Computed values

[r2SCAN+rVV10] P42/nmc tetragonal Hf0.75Zr0.25O2, Ca on 3.12% of cation sites, compensating O vacancies on 1.56% of O sites, fully relaxed Hf23Zr8CaO63 supercell, one special quasi-random structure (remark: not checked against measurements): VRH bulk modulus = 182 GPa, Hill shear modulus, G_H = 62 GPa
[r2SCAN+rVV10//rev-vdW-DF2] reaction Ru(EtCp)2* → Ru(cyclo[C(CH2CH3)CCHCHCH])(EtCp)* + H* on Ru(10-15) precovered with 5.9 CO per nm², periodic surface cell of 1.69 square nanometres (remark: the same calculation in rev-vdW-DF2 missed its lab check on clean surfaces' barriers; an adsorbate's ring lies on the surface, and has nearly left its metal; the barrier may be too low, as DFT didn't follow the whole path): activation energy (E_a) relative to the adsorbed reactant state = 0.17 eV
[PBEsol ΔSCF on r2SCAN geometries] 4H-CSi, As–Cl defect pair (AsSi–ClC), 4H polytype, charge 0, on the Si site with 4 C at 1.89 to 1.90 Å and the C site with 4 Si at 1.88 to 1.90 Å, atom: As with 3 C at 1.91 to 1.92 Å and 3 Si at 2.52 Å, part of the defect (remark: such values missed their lab check; less sure, as charge may have moved towards the hole): As 3d binding energy minus that of arsenic substituting for silicon in charge state +1 = -1.65 eV
[r2SCAN+rVV10] methyl-terminated OSG (SiCOH) with Me/Si ≈ 0.33 (Si30C10O55H30 cell), reaction Si-O + HBr → Si-Br + H-O of one molecule with one Si-O bond, for one 1.62 Å Si–O bond chosen for its low-energy transition state, attacked Si coordinated by 4 O, leaving O by 2 Si, Si–O–Si angle 122° (remark: the glass is a bond-switching model; rough, as the saddle's unstable mode wasn't resolved; the attacked bond doesn't fully break): zero-point vibrational energy (ZPVE) correction to the saddle-point energy relative to the free molecule and the gas-free glass = 0.07 eV
[HISS] diamond cubic Si, Pt–Li defect pair (Pt_{Si}–Li_{i}), spin magnetic moments of 0 and 1 μB in charge states +1 and 0, respectively (remark: the spin is unsure; from an extrapolated curve; such barriers missed their lab check, and real ones can be far lower): classical activation energy for electron capture at charge +1, from the CC diagram = 1.15 eV
[r2SCAN ΔSCF] amorphous ternary oxide containing indium and zinc in a mole ratio of 1 to 2, Zn atom (with a share of the trapped electrons; neighbours O at 1.90, 2.03 and 2.09 Å; nearest metal Zn at 2.43 Å; 2.95 Å from the defect) at interstitial H (charge -1; as a hydroxyl; nearest metals Zn at 2.5 Å, Zn at 2.5 Å, In at 2.7 Å, In at 2.9 Å and Zn at 3.0 Å) (remark: not checked against measurements; a learned potential made the glass; it may ionize in a larger cell; metals trap two of the electrons, and in HSE06 such forms are almost never as stable as charge +1; includes a lasting rearrangement of the glass; without the cell's charged background, about 0.2 eV higher per unit of positive charge): ΔBE(Zn 2p) relative to the Zn mean in the defect-free film = -0.02 eV
[RPBE on r2SCAN geometries] W-site Re in amorphous W50Si20N30, arithmetic mean over sites (remark: not checked against measurements; a learned potential made the glass): formation energy of the substitutional atom, bulk Re and W references = 0.38 eV
[G0W0@ωB97X-D3(BJ)//ωB97X-D3(BJ)] gaseous Ga(CH2tBu)Cl2, name: dichloro(neopentyl)gallium (remark: not checked against measurements): E_B of occupied level 2 (numbered from the HOMO, degenerate levels grouped) = 11.4 eV, E_B of occupied level 3 (numbered from the HOMO, degenerate levels grouped) = 11.6 eV, E_B of occupied level 4 (numbered from the HOMO, degenerate levels grouped) = 12.0 eV, E_B of occupied level 5 (numbered from the HOMO, degenerate levels grouped) = 12.0 eV, E_B of occupied level 6 (numbered from the HOMO, degenerate levels grouped) = 12.2 eV, E_B of occupied level 7 (numbered from the HOMO, degenerate levels grouped) = 12.5 eV
[DFT-HSE06] Ge vacancy near the SiO2/strained Si0.5Ge0.5(001) interface (in-plane lattice parameter of Si), 6.4 Å from interface 1 on the Si0.5Ge0.5 side, at a site with 2 Ge and 2 Si nearest neighbours (remark: one site in one model; the defect moves or rebonds away from this site): total spin magnetisation in charge state -4 = 0.00 μ_B, shortest Si-Ge distance across the vacancy in charge state -4 = 2.51 Å
[DD-r2SCAN] anatase TiO2 (I41/amd), Al on Ti's site, net spin 2 μB at charge +1 and 1 μB at charge 0 (remark: the same atoms are lower as another defect; the host itself traps this carrier about as well): trap level E_t − E_v (+/0) = 0.84 eV, donor ionization energy (+/0) = 3.13 eV
[G0W0@ωB97X-D3(BJ)//ωB97X-D3(BJ)] gaseous Zn(OtBu), name: (tert-butoxo)zinc (remark: not checked against measurements): E_B of occupied level 1 (numbered from the HOMO, degenerate levels grouped) = 8.2 eV, E_B of occupied level 2 (numbered from the HOMO, degenerate levels grouped) = 9.4 eV, E_B of occupied level 3 (numbered from the HOMO, degenerate levels grouped) = 9.7 eV, E_B of occupied level 4 (numbered from the HOMO, degenerate levels grouped) = 10.3 eV, E_B of occupied level 5 (numbered from the HOMO, degenerate levels grouped) = 12.2 eV, E_B of occupied level 6 (numbered from the HOMO, degenerate levels grouped) = 12.8 eV
[LAK on r2SCAN geometries] W-doped Zn2SnO4 (P4122), 12.5% W_Sn, 1.5×10²¹ cm⁻³, periodically repeated neutral dopants, lattice constants fixed at the undoped r2SCAN values, no SOC (remark: not checked against measurements; dopant states pin the Fermi level, so the carrier count is an estimate): mean energy of the minority-spin W d level in the conduction band relative to the VBM = 5.09 eV, minority-spin W d conduction-band level bottom above the VBM = 4.57 eV, upper edge of the minority-spin W d resonance in the conduction band relative to the VBM = 5.85 eV, electron occupancy of the spin-down (minority) W d level in the conduction band = 0.0 %, percentage of the minority-spin W d level in the conduction band residing on the W atom = 56 %
[r2SCAN ΔSCF on r2SCAN+rVV10 geometries] amorphous Al2O3 with a surface fluorine density of 7.2 nm⁻², surface Al atom (bonded to F and 4 O, and to Cl of the adsorbate; 1.9 Å below the adsorbate-free surface's top heavy atom) beside intact adsorbed Cl2, adsorbed at a surface density of 0.90 × 10¹⁴ per cm² (remark: its lab check passed, but had no case like this; one small patch, and a learned potential made the glass; the surface is metastable, as it has a lower form; its calibration, in a metal, may not carry over): E_B(Al 2p3/2) (adsorbate-free surface E_vac = 0, calibrated to one experimental line) = 81.94 eV
[ωB97M-V//ωB97X-D3(BJ)] the gas-phase oxidative addition Cu(acac) + SiH2Cl2 → CuH(SiHCl2)(acac), acac: acetylacetonate (remark: this method missed its lab check on transition metals' reaction enthalpies; a species has a lower, rearranged form; a species is a high-lying triplet, not what would really form): enthalpy of reaction at 298 K = 190.5 kJ/mol, Δ_rG(100 °C, 1 bar) = 243.9 kJ/mol, Δ_rG(200 °C, 1 bar) = 259.5 kJ/mol, Δ_rG(300 °C, 1 bar) = 275.0 kJ/mol, Δ_rG(400 °C, 1 bar) = 290.4 kJ/mol
[DFT-r2SCAN] amorphous Ga2O3, Ga atom (bonded to 4 O at 1.81 to 1.92 Å) (the lower in coupling of 2 such), defect-free, quenched sample 8 (remark: such values missed their lab check; a learned potential made the glass; the sign means little, as η is near 1): ⁷¹Ga quadrupolar coupling constant C_Q = -17.8 MHz, EFG asymmetry parameter η = 0.91
[PBEsol ΔSCF on r2SCAN+rVV10 geometries] amorphous HfO2 with a surface fluorine density of 6.7 nm⁻², F atom (bonded to Hf of the surface) of reacted ClF3 (split into ClF2 (on Hf) and F (on Hf)), adsorbed at a surface density of 0.84 × 10¹⁴ per cm² (remark: its lab check passed, but had no case like this; one small patch, and a learned potential made the glass; the surface is metastable, as it has a lower form; other products may be lower): E_B(F 1s) (adsorbate-free surface E_vac = 0, calibrated to one experimental line) = 689.84 eV